First-principles data

Zn2Ba2Sb2O (P63/mmc, No. 194) by HSE => theoretical least direct gap 1.38 eV, theoretical band gap with spin-orbit coupling 0.83 eV, theoretical least direct gap with spin-orbit coupling 1.16 eV
Zn2Ni2Ca3P4 (P-3m1, No. 164) by r²SCAN => mean Bader basin volume (Ca) 13.3 Å³, mean Bader basin volume (Ni) 16.6 Å³, mean Bader basin volume (Zn) 13.4 Å³, mean Bader basin volume (P) 25.1 Å³
Ca4RhPd (C2/c) by r²SCAN => width of hyperbolic range 0.00 eV, mean interband ε2 from 800 to 2500 nm 32
HfAgFrTe3 (P21/m, No. 11) by r2SCAN+rVV10 => electrons per atom (filled shells, Ag 4d) 9.9, band centre from the valence band top (filled shells, Ag 4d) -4.61 eV, electrons per atom (filled shells, Hf 5d) 2.8, electrons per atom (filled shells, Te 5s) 1.8, band centre from the valence band top (filled shells, Te 5s) -11.26 eV, electrons per atom (filled shells, Te 5p) 4.7
ErHCl (R-3m, No. 166) by r2SCAN+rVV10 (remark: metallic, and in good metals electrons carry most of the heat) => bulk over shear modulus 1.90, longitudinal sound speed 3.21 km/s, transverse sound speed 1.78 km/s, mean sound speed 1.99 km/s, Debye temperature 228 K, minimum lattice thermal conductivity 0.56 W/(m K)
Ga5CuCa6 (Cmmm, No. 65) by r²SCAN => theoretical band gap 0.00 eV
IrSr6N (C2/m, No. 12) by r2SCAN+rVV10 => field gradient Vzz (N) 0.20 ×10²¹ V/m², field gradient's asymmetry (N) 0.74, quadrupole coupling size (N) 0.099 MHz, highest NQR line (N) 0.093 MHz
AgCs4Br3 (Cmmm, No. 65) by r2SCAN+rVV10 => mean electron effective mass 0.70 electron masses
GaRhCaSr (R3m, No. 160) by r2SCAN+rVV10 => elastic constant (C11) 70.3 GPa, elastic constant (C12) 46.2 GPa, elastic constant (C13) 15.6 GPa, elastic constant (C33) 31.2 GPa, elastic constant (C44) 6.7 GPa, elastic constant (C14) 2.5 GPa
Ga2AuTi2 (P4/mbm, No. 127) by r²SCAN (remark: metallic, and in good metals electrons carry most of the heat) => bulk over shear modulus 1.58, longitudinal sound speed 5.32 km/s, transverse sound speed 3.12 km/s, mean sound speed 3.46 km/s, Debye temperature 406 K, minimum lattice thermal conductivity 1.0 W/(m K)
CaW2B6 (Immm) by r²SCAN => field gradient Vzz (Ca) 0.78 ×10²¹ V/m², field gradient's asymmetry (Ca) 0.41, quadrupole coupling size (Ca) 0.765 MHz, highest NQR line (Ca) 0.161 MHz, field gradient Vzz (W) 16.6 ×10²¹ V/m², field gradient's asymmetry (W) 0.01
double perovskite TiCoPr2O6 by r2SCAN+U => formation energy -3.18 eV per atom
Ce2SbS5Br (P21/c) by r²SCAN => energy above hull 7 meV/atom, cohesive energy 4.51 eV/atom, density 4.85 g/cm³, formation energy with spin-orbit coupling -1.553 eV/atom
Na3U3TaN8 (R-3m) by r²SCAN => formation energy -1.19 eV per atom
ZnMgS2 (P-4m2, No. 115) by r²SCAN => nearest neighbours (Zn–S) 2.35 Å, nearest neighbours (Mg–S) 2.43 Å
MgCoNiGa (F-43m) by r²SCAN => nearest neighbours (Co–Ga) 2.54 Å, nearest neighbours (Mg–Co) 2.54 Å, nearest neighbours (Mg–Ni) 2.54 Å
ZrPd7 (Fm-3m) by r²SCAN => mean Bader charge (Zr) 1.81 e, mean Bader charge (Pd) -0.26 e
Al2AgZr (P4/mmm, No. 123) by r²SCAN => mean interband ε2 from 800 to 2500 nm 21
Fe4YGe2 (P42/mnm, No. 136) by r²SCAN => field gradient Vzz (Y) 2.37 ×10²¹ V/m², field gradient's asymmetry (Y) 0.15, field gradient Vzz (Fe) 0.68 ×10²¹ V/m², field gradient's asymmetry (Fe) 0.46, field gradient Vzz (Ge) -1.17 ×10²¹ V/m², field gradient's asymmetry (Ge) 0.42
C12H9CdCl2N3 (P-1, No. 2) by r2SCAN+rVV10 => mean Bader charge (Cd) 1.22 e, mean Bader charge (C) 0.24 e, mean Bader charge (N) -1.32 e, mean Bader charge (H) 0.13 e, mean Bader charge (Cl) -0.67 e
Ir5Mo4V (P4/mmm, No. 123) by r²SCAN => resistivity times mean free path along worst axis 13.4 ×10⁻¹⁶ Ω m²
MoAc2SbO8 (P-1, No. 2) by HSE => sizes of the largest moments within atomic spheres (Mo) 0.48 μB
AmFrPo2 (R-3m, No. 166) by r2SCAN+rVV10 => plasma frequency 1.66 eV, rms Fermi velocity 2.23 ×10⁵ m/s, resistivity times mean free path 46.6 ×10⁻¹⁶ Ω m², lowest plasma frequency 0.14 eV, highest plasma frequency 2.04 eV, resistivity times mean free path along best axis 31.3 ×10⁻¹⁶ Ω m²
ScMg2Sn (P4/mmm) by r²SCAN => theoretical band gap with spin-orbit coupling 0.00 eV